First-principles data

| crystal | space group | system | theory | remark | result |
|---|---|---|---|---|---|
| Ni2Al3 | P-3m1 | (0001) surface, outer planes as cut: Al/Al/Ni/Al at depths of 0.0/1.4/2.5/3.2 Å, axes: 4.0 × 4.0 × 4.9 Å | r²SCAN+rVV10//rev-vdW-DF2 | not checked against measurements | work function φ 4.54 eV |
| Si(001)-(2×1) surface terminated with hydrogen except at the reaction site | - | band of the antisymmetric Si-H stretch of SiH3 bonded to Si (2 modes per cell) at the reacting site after the step Si2H6(g) → SiH3* + SiH3* (at the two atoms of one dimer (bare Si and bare Ge)), 2.4 nm² cell | PBEsol | not checked against measurements; the product may have lower forms; rough, from few k-points | integrated IR absorption intensity per cell, summed over both in-plane polarisations 210 km/mol |
| bare W(110) surface | - | reaction SiMe2(nOct)(NMe2) → SiC11H26N* + CH3* (SiMe2(nOct)(NMe2) = (dimethylamino)dimethyl(octyl)silane), 1.48 nm² cell, gas at 10 Pa | transition-state theory on r²SCAN+rVV10 | this method missed its lab check on sticking probabilities; crowded by its periodic images; with estimated vibrations | log10(net TOF / s⁻¹) at 150 °C, without competing reactions 4.2; log10(net TOF / s⁻¹) at 250 °C, without competing reactions 4.2; log10(net TOF / s⁻¹) at 350 °C, without competing reactions 4.2; log10(net TOF / s⁻¹) at 450 °C, without competing reactions 4.1 |
| gas-phase negative ion formation via e⁻ + CoCl2Br → CoCl2⁻ + Br | - | - | ωB97M-V//ωB97X-D3(BJ) | not checked against measurements | 0 K thermochemical threshold energy -1.55 eV |
| gaseous BMe2(OMe) | - | name: methoxydimethylborane | PBE0-D3(BJ)//ωB97X-D3(BJ) | not checked against measurements | vertical IP 10.15 eV; adiabatic ionization potential 9.39 eV |
| α-Al2O3 | - | complex formed by Si at the Al position and an Al vacancy (Si_Al–V_Al), charge 0, spin 1, about C1 symmetry, nucleus: Al with 6 O at 1.82 to 1.99 Å, 1.94 Å from the atom with the most spin | HSE06 | - | ²⁷Al quadrupolar coupling constant 3.48 MHz; EFG asymmetry parameter η 0.47; Voronoi spin population of the atom -0.006 electrons; s-projected spin magnetization within the atom's PAW sphere -0.003 electrons; p-projected spin magnetization within the atom's PAW sphere -0.004 electrons; d-orbital spin population in the atom's PAW sphere -0.001 electrons |
| Ni in place of one Si atom 4.4 Å below the Si-terminated C54-TiSi2(111) surface | - | axes a < b < c | rev-vdW-DF2 | the clean surface is partly reconstructed | Ni height above the topmost atoms of the clean surface -4.27 Å; deviation of the nickel atom from the regular lattice position 0.15 Å; r(Ni–nearest Si) 2.30 Å; r(Ni–nearest Ti) 2.55 Å; net Bader charge of Ni -0.63 e; maximal displacement magnitude among host atoms 0.27 Å |
| A-La2O3 | - | native O interstitial (O_i), in its lowest form at each charge | HSE06 | not checked against measurements | ε(-2/0) − E_v 2.30 eV; pressure dependence of the (0/-2) level above E_V, d(E_T − E_V)/dP -12 meV/GPa; pressure coefficient of the energy separation from the (0/-2) level up to the CBM 17 meV/GPa |
| CoSi2 | Fm-3m | interstitial Ta (Ta_i) | PBEsol on r²SCAN geometries | not checked against measurements | solution energy of Ta relative to bulk Ta 0.26 eV |
| beta-Si3N4 (0001) with 6.0 OH and 6.0 NH groups per nm² | - | reaction Ru(PhEt)(Et-chd) → RuC8H12(H)* + C8H10* (addition of the surface's N-H to its Et-chd ligand and its Ru, with what it took from the surface in brackets, in which further bonds part too; Ru(PhEt)(Et-chd) = (1-ethyl-1,4-cyclohexadiene)(ethylbenzene)ruthenium), 1.50 nm² cell, gas at 10 Pa | transition-state theory on rev-vdW-DF2//r²SCAN+rVV10 | this method missed its lab check on sticking probabilities; a by-product's leaving isn't counted; a higher saddle may lie on the way; a lower path may exist; a spin crossing wasn't calculated; other bonds change too; the path runs on past a lower product; the product can fall back, so it assumes a further step that takes 1 s; the slab has a lower form; with estimated vibrations | log10(net TOF / s⁻¹) at 150 °C, without competing reactions -32.7; log10(net TOF / s⁻¹) at 250 °C, without competing reactions -29.5; log10(net TOF / s⁻¹) at 350 °C, without competing reactions -27.3; log10(net TOF / s⁻¹) at 450 °C, without competing reactions -25.6 |
| tetragonal (P42/nmc) phase of Hf0.5Zr0.5O2 doped with Gd on 6.25% of cation sites, with 1.56% of the O sites vacant for charge compensation | - | clamped to the polar phase's (001) plane at +3% biaxial strain, in its own lowest orientation, one quasi-random Hf15Zr15Gd2O63 cell | HSE06 on r²SCAN+rVV10 geometries | not checked against measurements; the tetragonal cell is distorted, and is tetragonal only on average; 4f levels left out | highest occupied state relative to that of the polar Pca2_1 film (anion alignment) -0.03 eV; ΔE_C relative to the polar Pca21 film (aligned at the anions) 0.60 eV |
| wurtzite Al0.67Sc0.33N(0001) capacitor with short-circuited Al(111) electrodes | - | 8 cation planes thick, ordered alloy with zigzag chains of the rarer cation, fcc Al strained to fit the film, abrupt single-domain model, with 1/3 N removed for each outermost cation at its top interface, polarized away from the top interface | TASK on r²SCAN+rVV10 geometries | the same calculation in HSE06 missed its lab check | electron barrier height for polarization directed away from the interface 1.11 eV; φ_Bn at the interface where P points from the film into the electrode 1.50 eV; p-type Schottky barrier with polarisation pointing away from the interface 2.85 eV; φ_Bp at the interface where P points from the film into the electrode 2.45 eV |
| near-interface regular Hf–O bond, a-HfO2 on a-InGa3Zn2O8 | - | 3.0 Å into the amorphous HfO2 from interface 1, total charge 0, reaction: Hf-O + H2O → Hf-OH + H-O | r²SCAN+rVV10 | one path at one site in one model; may include a change elsewhere in the stack; the reactants have a lower arrangement; the products have a lower arrangement; not checked against measurements | reaction energy, ΔE 0.30 eV |
| α-cristobalite SiO2(101) with 4.9 single silanols per nm² | - | band of the Si-O stretch of OH bonded to Si (mixed with the motion of the slab's own bonds; bend of OH bonded to Si; the higher in wavenumber of 2 such; one mode per cell) at the reacting site after the step O-H* + SiPh(OMe)3 → O-SiPh(OMe)2* + MeOH, 1.6 nm² cell | r²SCAN+rVV10 | not checked against measurements; the product may have lower forms | IR intensity per cell with the field normal to the surface 17 km/mol |
| monoclinic ZrO2 (P21/c) with uncompensated O vacancies on 1.56% of O sites | - | clamped to the polar phase's (001) plane at +2% biaxial strain, in its own lowest orientation, Zr32O63 cell | r²SCAN+rVV10 | - | ECN of Zr 6.6; mean bond length around Zr 2.138 Å; ECN of O 3.4; mean bond length around O 2.141 Å |
| gaseous LaH⁻ | - | doublet, anion of: lanthanum monohydride | ωB97X-D3(BJ) | - | ZPVE 0.071 eV; ω_e 1150 cm^-1 |